With B3LYP-D4/C-PCM with 12 explicit outer waters, we obtain for aqueous [WF4(H2O)2] (octahedral, triplet) a mean W–F bond distance of 1.959 angstrom, an average tungsten–water bond length of 2.134 angstrom, a nHB donated to outer-shell waters of 4 and a number of hydrogen bonds accepted from outer-sphere water molecules of 2.